DFT results

trigonal Cd3Mg3Se4Te2 (P3m1, #156); r2SCAN; ΘD (elastic) 198.9 K
orthorhombic FePt5V2 (Cmmm, #65); TM (remark: doubtful); DOS within ~0.2 eV of EF 0.758 states/eV per atom; degree of spin polarisation around EF -46.29 %; highest spin magnetic moment among all atomic sites 2.823 μB
cubic ordered ZnS0.25Te0.75 (P-43m, #215); PET-OMat-S (machine-learned potential); mean atomic volume 27.1 Å^3/atom
hexagonal Mg3Pb3Pd2Ru (P-62m, #189); PBEsol; mean atomic volume 19.5 Å^3/atom
K2SiH6 (Fm-3m); HSE06; bulk modulus B 19 GPa
hexagonal AuC2Hf4Hg (P-6m2, #187); MACE-MPA-0 (machine-learned potential) (remark: without LO-TO splitting); highest Γ-point phonon frequency 417 1/cm
tetragonal NbO4Rb3 (I-42m, #121); BEEF-vdW; calculated band gap 3.11 eV
trigonal CuIO6Sr (P-31c, #163); r2SCAN; density 5.043 g/cc; average distance from each atom to its closest neighbor 1.964 Å; lattice parameter a 5.145 Å; c-axis length 10.75 Å